Simulation summary

With ωB97M-V//ωB97X-D3(BJ), we obtain for gaseous Ni(NH2) (name: amidonickel) (remark: a ground state's spin is unsure) a proportion of Ni 4s character in the extra electron's orbital in the optimised anion structure of 60 %, a proportion of N 2p character in the extra electron's orbital in the optimised anion structure of 8 %, a proportion of N 2s character in the extra electron's orbital in the optimised anion structure of 5 %, a proportion of Ni 3d character in the extra electron's orbital in the optimised anion structure of 4 %, an excess-electron MO fraction outside the free atoms' occupied AO shells (optimized anion) of 23 % and an excess-electron orbital RMS radius (optimised anion) of 2.3 Å.